Calculated properties

Compound & Space group & System & Functional & Remark & Result \\
\hline
Ga6AlP2As5 & R3m & - & DFT (LDA) & - & hole effective mass m$_{h}$* harmonically averaged over directions 0.131 m_e \\
TiZrPtS$_{6}$ & - & 2D sheet, biaxial strain ε$_{∥}$ = +0.75% & PBE+SOC & - & hole effective mass m$_{h}$* harmonically averaged over directions 0.502 m_e \\
YGa$_{2}$InN$_{4}$ & P3m1 & - & DFT-PBEsol & - & hole effective mass m$_{h}$* harmonically averaged over directions 0.663 m_e; G$_{H}$ 39.63 GPa; Young's modulus (Voigt–Reuss–Hill average) 108.8 GPa; single-crystal elastic constant C11 224.2 GPa; single-crystal elastic constant C12 95.20 GPa \\
AlLuLa$_{2}$O$_{6}$ & P-6m2 & - & optB88-vdW & - & hole effective mass m$_{h}$* harmonically averaged over directions 2.142 m_e \\
paraelectric lithium metaniobate & - & at p = 6 GPa & DFT-PBEsol & doubtful & hole effective mass m$_{h}$* harmonically averaged over directions 0.839 m_e \\
HfZrTi2O8 & P2 & - & DFT-r2SCAN & - & hole effective mass m$_{h}$* harmonically averaged over directions 1.960 m_e \\
Zn₃SSeTe & Imm2, no. 44 & - & DFT (LDA) & - & hole effective mass m$_{h}$* harmonically averaged over directions 0.235 m_e \\
GaInSe$_{2}$ & R3m & - & r2SCAN+D4 & - & hole effective mass m$_{h}$* harmonically averaged over directions 0.204 m_e \\